Calculated properties

At the PBEsol ΔSCF on r²SCAN+rVV10 geometries level, a C atom (in C11H24HfN3; bonded to H, 2 C and Hf; one of 5 alike) of reacted HfCp(NMe2)3 (split into C9H17HfN2 (on O) and C2H7N (with H from the slab, with no bond to the surface)) on a-HfO2 with OH coverage of 6.7 nm⁻² (adsorbed at an areal density of 0.84/nm²) (remark: its lab check passed, but had no case like this; one small patch, and a learned potential made the glass; other products may be lower) shows a C 1s core-level binding energy (CLBE, from the surface's pre-adsorption vacuum level, aligned to one measured peak) of 288.31 eV.
At the r²SCAN+rVV10 level, Zr(NMe2)4 adsorbed on bare Si(100), with buckled dimers (p(2×2)) (adsorbed without dissociation, 0.85/nm²) (remark: this method missed its lab check) shows an adsorption energy E_ads (negative = exothermic) of -4.44 eV.
According to harmonic transition-state theory on r²SCAN+rVV10//rev-vdW-DF2, the splitting of surface-bound Mo(NH2)Cl4 into surface-bound Mo(NH)Cl4 and one hydrogen adatom on the (001) face of beta-Mo2N terminated by molybdenum and nitrogen (remark: the same calculation in rev-vdW-DF2 missed its lab check on barriers; may include the slab's own magnetism) has a log10 of the forward rate coefficient in s⁻¹ at 200 °C of -2.3, a log10 of the forward rate coefficient in s⁻¹ at 300 °C of 0.4 and a log10 of the forward rate coefficient in s⁻¹ at 400 °C of 2.3.
At the ωB97M-V//ωB97X-D3(BJ) level, O⁻ formation from gas-phase CF3OO⁻ by neutral loss of CF3O (parent molecule: trifluoromethylperoxyl radical) (remark: not checked against measurements) shows a dissociation energy at 0 K of 3.59 eV.
According to r²SCAN-D4//ωB97X-D3(BJ), the gas-phase dissociation Ru(EtCp)Et(CO)2 → Ru(EtCp)Et(CO) + CO (remark: not checked against measurements) has a bond dissociation energy D_0 of 1.77 eV.
At the r²SCAN + Landauer transport level, the Σ27 (552)[1-10] symmetric tilt grain boundary in CsCl-type RuAl (remark: this method missed its lab check on pure metals' clean boundaries) shows a spin-up resistance-area product of 2.69 fΩ m² and a specific resistance of the spin-down channel of 2.77 fΩ m².
According to r²SCAN+rVV10, the reaction C4H7O2* + H* → nPrCOOH at a full inhibitor layer of butanoic acid (bound by nPrCOOH + OH* → C4H7O2* + H2O; 4.5 per nm²) on amorphous Al2O3 with 7.2×10¹⁴ OH/cm² (surface cell area 1.11 nm²) (remark: this method missed its lab check on layers' densities and losses; one patch of a glass that a learned potential made; other bonds change too; the slab has a lower form) has a reaction energy with products at infinite separation of 2.39 eV and a by-product desorption energy of 1.40 eV.
According to transition-state theory on r²SCAN+rVV10, the reaction HfCp(NMe2)3 → C11H22HfN3* + H* (by C-H scission; HfCp(NMe2)3 = (cyclopentadienyl)tris(dimethylamido)hafnium) at a full inhibitor layer of diethyl sulfide (bound by Et2S → C2H5S* + C2H5*; 2.7 per nm²), less one molecule per cell, on bare W(110) (1.48 nm² cell, gas at 10 Pa) (remark: not checked against measurements; an unconfirmed saddle; the inhibitors move aside, over an unknown barrier; with estimated vibrations) has an Arrhenius Ea of the reaction from the adsorbed state at 250 °C of 0.36 eV, a log10 of the frequency factor for reaction of the adsorbed molecule in s⁻¹ at 250 °C of 13.1, a log10 of the rate constant from the adsorbed state in s⁻¹ at 250 °C of 9.7, a log10 of the reverse rate constant in s⁻¹ at 250 °C of 5.7 and a log10 of the reaction probability at 250 °C of -3.0.
At the DFT-r2SCAN level, an O atom (bonded to 3 Ga; 2.77 Å from the defect) at an O vacancy (charge 0; the missing O was bonded to 3 Ga; nearest metals Ga at 1.4 Å, Ga at 1.6 Å, Ga at 2.1 Å, Ga at 3.0 Å and Ga at 3.4 Å) in amorphous Ga2O3 (remark: not checked against measurements; a learned potential made the glass; with the core hole its sign may differ) shows an initial-state O 1s core-level binding energy shift relative to the O average in the defect-free film of 0.28 eV and a change in the atom's initial-state O 1s binding energy on introducing the defect of 0.38 eV.
According to DFT-HSE06, interstitial Ni in wurtzite GaN in P63mc (net spin 2 μB at charge +2 and 1 μB at charge +1) (remark: such values missed their lab check) has a reorganization energy in charge state +2, from the optimized geometry of charge state +1 of 0.99 eV, a Huang–Rhys factor on the q = +2 potential energy surface, starting from the q = +1 structure of 41, an effective harmonic phonon energy of the q = +2 potential energy curve in the +2/+1 configuration coordinate diagram of 22 meV, a reorganization energy in charge state +1, from the optimized geometry of charge state +2 of 0.87 eV, a Huang–Rhys factor on the q = +1 potential energy surface, starting from the q = +2 structure of 41 and an effective harmonic phonon energy of the q = +1 potential energy curve in the +2/+1 configuration coordinate diagram of 18 meV.
According to r²SCAN+rVV10, the reaction MoOF4 → MoOF3* + F* at a full inhibitor layer of butanethiol (bound by BuSH → C4H9S* + ½ H2; 5.9 per nm²) on clean Mo(110) surface (surface cell area 1.54 nm²) (remark: not checked against measurements; from a constrained structure, not a true saddle; the inhibitors move aside, over an unknown barrier; the top may be a constrained point on the way into the layer) has an apparent barrier (transition state vs. separated reactants) of 0.13 eV.
According to HSE06 on r²SCAN geometries, an O atom (bonded to 3 In and 1 Ga; 3.31 Å from the defect) at interstitial H (charge +1; as a hydroxyl; nearest metals In at 2.4 Å, In at 2.6 Å, Ga at 2.9 Å, Ga at 3.0 Å and Zn at 3.2 Å) in low-density amorphous InGaZnO4 (5.24 g/cm³) (remark: such values missed their lab check; a learned potential made the glass; the sign means little, as η is near 1) has a ¹⁷O quadrupolar coupling constant C_Q of 2.85 MHz.
According to r²SCAN + SOC, VIr3 in Pm-3m (remark: not checked against measurements) has an electron-phonon coupling parameter of 0.295, an electron–phonon transport coupling parameter of 0.320 and an ω_log of 18.8 meV.
According to ωB97X-D3(BJ), gaseous W(NH3)⁻ (sextet, in loosely held pieces, anion of: amminetungsten) has a W Hirshfeld charge of -0.89 e and a spin population (Hirshfeld) of the tungsten atom of 4.97.
At the transition-state theory on rev-vdW-DF2//r²SCAN+rVV10 level, the reaction O-H* + MoCl5 → O-MoCl4* + HCl at a full inhibitor layer of phenylphosphonic acid (bound by PhPO3H2 + OH* → PC6H6O3* + H2O; 3.4 per nm²), less one molecule per cell, on amorphous SiO2 with 4.1 OH per nm² (1.45 nm² cell, gas at 10 Pa) (remark: not checked against measurements; from a constrained structure, not a true saddle; one patch of a glass that a learned potential made; the slab has a lower form; with estimated vibrations) shows a log10 of the rate constant from the adsorbed state in s⁻¹ at 400 °C of -4.5.
According to transition-state theory on ωB97M-V//r²SCAN+rVV10, the reaction Mo(CO)6 → Mo(CO)5* + CO at a full inhibitor layer of pivalic acid (bound by tBuCOOH + NH2* → C5H9O2* + NH3; 3.4 per nm²), less one molecule per cell, on NH2/NH-terminated amorphous Si3N4 (4.3 NH2/nm², 4.3 NH/nm²) (in-plane cell area 1.16 nm², pressure of the gas 10 Pa) (remark: not checked against measurements; its edge-sharing tetrahedra may be unusually reactive; one patch of a glass that a learned potential made; the slab has a lower form; with estimated vibrations) has a log10 of the site-normalised net rate (s⁻¹) at 150 °C, parallel reactions not considered of -11.8, a log10 of the site-normalised net rate (s⁻¹) at 250 °C, parallel reactions not considered of -9.6 and a log10 of the site-normalised net rate (s⁻¹) at 350 °C, parallel reactions not considered of -8.1.
According to ωB97M(2) with measured sublimation enthalpies, the reaction Ru(EtCp)2(g) + 28 H2O(g) → Ru(s) + 14 CO2(g) + 37 H2(g) (remark: the same calculation in ωB97M-V missed its lab check) has a ΔrH(298 K) of 12.25 eV.
At the DFT-r2SCAN level, platinum at the nitrogen position in cubic HfN in Fm-3m (remark: not checked against measurements) shows a solution energy of Pt relative to bulk Pt and N2 of 6.16 eV.
At the RPBE//rev-vdW-DF2 level, the reaction Ir(C2H4)2(acac)* → Ir(CH3C(O)CC(CH3)O)(C2H4)2* + H* on Ir(111) (acac: acetylacetonate) (remark: it probably has a faster way to split) shows an apparent activation energy relative to the gas-phase reactant of 0.94 eV.
At the r²SCAN+rVV10//rev-vdW-DF2 level, the loss of one H atom from adsorbed CCHCHC to the Rh(211) surface, leaving CCHCC* and H* (remark: not checked against measurements; the slab's lower magnetic state isn't used) shows a ΔrE for separately adsorbed species of 0.58 eV.
At the DFT-r2SCAN level, an O atom (bonded to 2 In and 2 Zn at 2.04 to 2.21 Å) in amorphous In-Zn mixed oxide with a molar In-to-Zn ratio of 1:3 (pristine, quenched model 2) (remark: such values missed their lab check; a learned potential made the glass; the sign means little, as η is near 1) shows a ¹⁷O quadrupolar coupling constant C_Q of -2.80 MHz and an asymmetry parameter η of the electric field gradient tensor of 0.90.
According to PBE0-D3(BJ)/SMD//B3LYP-D4, aqueous-phase scission of the gallium–oxygen bond in Ga(OH)2(H2O)-OGa(OH)2(H2O) (a molecular model for Ga2O3) by H3PO4 (plus 3 explicit H2O, etchant conc. 1 M, route beginning with attachment of the incoming group to the metal) (remark: this method missed its lab check; the metal has fewer neighbors than in many solids, so may react far more easily than its film; the metal may hold too few waters; ωB97M-V's barriers on metals are below measured ones; forms with a further bridge, which can be much lower, were left out) has a Δ‡G at 25 °C (greatest increase from the reactants or any preceding local minimum) of 27.9 kJ mol⁻¹ and a log10 of the reaction rate per bond in 1/s from the Eyring equation at 25 °C with 1 M etchant of 7.9.
According to DFT-r2SCAN, the basal Shockley partial with an angle of 90° between its Burgers vector and line direction in hexagonal InN in P63mc (1/3⟨1-100⟩(0001) slip system, line direction ξ = ⟨11-20⟩, lowest-energy core of those found, dipole supercell with cores 12 Å apart) (remark: not checked against measurements) has a prelogarithmic factor Kb²/4π of 0.177 eV/Å and an average excess volume per unit length of the In-core and N-core dislocations of 0.0 Å³/Å.
At the r²SCAN+rVV10 with HSE06 band edges level, an aluminum interstitial defect in 2H-MoS2 in P63/mmc (remark: a lower state may be missing; such peaks were too low in GaN) shows a peak photon energy emitted if electron capture by the +2 charge state is radiative of 0.99 eV.